PtZr2S3Te3 (space group Cm, #8)
functional: r²SCAN+rVV10+SOC
remark: doubtful: it includes the strain energy of another functional's geometry
E_f: -1.05 eV per atom

Rb3LuBr4Cl2 (space group P-1, #2)
functional: HSE06 hybrid DFT
E_f: -2.12 eV per atom

Y5SbBi4 (space group Immm)
functional: SevenNet-l3i5 (machine-learned potential)
E_f: -0.95 eV per atom

Y3Ir2Zn (space group P4/mmm)
functional: DFT (PBEsol)
E_f: -0.64 eV per atom

Sc2HfCdC (space group P4/mmm, #123)
functional: DFT (PBEsol)
E_f: -0.51 eV per atom

BaMoS4 (space group I4_1/a, #88)
functional: DFT (PBEsol)
E_f: -0.99 eV per atom

LiCuGa2S4 (space group I-4, #82)
functional: rMS-RPBEl
remark: doubtful: it includes the strain energy of another functional's geometry
E_f: -0.73 eV per atom

In3Ga5Sb8 (space group R3m)
functional: PET-OMAD-S (machine-learned potential)
E_f: -0.09 eV per atom

CsRbLiRhBr6 (space group P3m1, #156)
functional: HSE06 hybrid DFT
E_f: -1.45 eV per atom

Ti2MoGe2Si4 (space group C222)
functional: rVV10
E_f: -0.31 eV per atom

CsTl2TaO4 (space group Cm)
functional: SevenNet-l3i5 (machine-learned potential)
E_f: -1.85 eV per atom

BaPt2Ni (space group R-3m, #166)
functional: DFT-LDA
E_f: -0.42 eV per atom

YAu5 (space group F-43m, #216)
functional: r²SCAN+SOC
E_f: -0.49 eV per atom

CaCuMnGe2 (space group I-4m2, #119)
functional: PET-OMat-S (machine-learned potential)
E_f: -0.36 eV per atom

Pt6AgSb (space group Fm-3m)
functional: HSE06 hybrid DFT
E_f: -0.21 eV per atom

Pt3Cu2 (space group R-3m, #166)
functional: PET-OMat-S (machine-learned potential)
E_f: -0.14 eV per atom

Rb2NaAgTiS4 (space group C222, #21)
functional: MACE-MPA-0+D3(BJ) (machine-learned potential)
E_f: -1.20 eV per atom

Ag2TiSTe2 (space group Cmc2_1, #36)
functional: PET-MAD-S 1.6 (machine-learned potential)
remark: doubtful: the cells may differ in a second way, such as a distortion that only some of them made, so their differences needn't come from the stated change
E_f: -0.57 eV per atom

Sr2SeH2 (space group I4/mmm, #139)
functional: r²SCAN+D3(BJ)
E_f: -1.34 eV per atom

KMgTlF4 (space group I4mm)
functional: SevenNet-l3i5 (machine-learned potential)
E_f: -2.88 eV per atom

NaCuSe (space group P-6m2, #187)
functional: HSE06 hybrid DFT
E_f: -0.76 eV per atom

PbAu2ZnGa (space group P3m1, #156)
functional: DFT (PBEsol)
E_f: -0.07 eV per atom

Mg2Sc2Rh3 (space group R-3m, #166)
functional: HSE06 hybrid DFT
remark: doubtful: it includes the strain energy of another functional's geometry
E_f: -0.85 eV per atom

SrHfSi2O7 (space group Cmcm)
functional: vdW-DF-cx
remark: doubtful: it includes the strain energy of another functional's geometry
E_f: -3.20 eV per atom